crystal & symmetry & system & theory & remark & result \\
\hline
ZnMgSiS₄ & Imma, No. 74 & - & DFT-r2SCAN & - & atomic volume 18.8 Å3/atom \\
InAl2N3 & Cmc21 & - & DFT (LDA) & doubtful: it includes the strain energy of another functional's geometry & heat of formation -1.17 eV/atom \\
monoclinic TaInO₄ & - & neutral In-on-Ta antisite defect (InTa), cell size N_atoms = 24 & DFT-r2SCAN & - & total spin magnetic moment of the cell 2 μB; max. atomic spin moment ms 0.462 μB \\
Nb₃Ta₃C₂N & P3, No. 143 & - & PET-MAD-S 1.6 (machine-learned potential) & - & Hill-averaged shear modulus GH 99.65 GPa; E_VRH 261.9 GPa; maximum phonon frequency at Γ (simulation cell) 632.0 cm-1; mixing enthalpy with respect to P31m TaNbN and P31m TaNbC -3.543 meV atom⁻¹; polycrystalline Poisson's ratio ν (Hill average) 0.314; isotropic aggregate VP 5.647 km/s \\
lacunar spinel GaMo₄S₈(001) slab & F4̄3m, No. 216 & 4.8 Å thick layer & DFT-PBEsol & - & specific surface energy 0.58 J/m^2 \\
PbSnGe₂Se₃S & Cm, No. 8 & - & rVV10 & - & mass per unit volume 5.807 g/cm^3; average nearest-neighbor distance 2.640 Å; cell parameter a 9.068 Å; length of lattice vector b 8.146 Å; c lattice constant 12.31 Å; ∠(a, c) of the conventional cell 111.4 deg \\
BP & - & Si-for-B substitution (SiB) in a sheet, site fraction 1/16 & DFT-PBE & - & substitutional energy 1.69 eV \\
Co₃Ir & Cmc2₁, No. 36 & - & DFT-PBE & - & cell parameter a 8.292 Å; length of lattice vector b 5.134 Å; c lattice constant 4.494 Å; mass per unit volume 12.81 g/cm^3; average nearest-neighbor distance 2.524 Å; shortest interatomic distance 2.522 Å \\